[r2SCANh] HfSn2S5Se in No. 8, under uniaxial strain of -3% in the [001] direction: computed band gap = 1.44 eV
[HSE12+SOC] platinum silicide (PtSi2) in No. 225: density of states within about 0.2 eV of the Fermi level = 0.153 states/eV per atom, mean Fermi velocity = 8.271 10⁵ m/s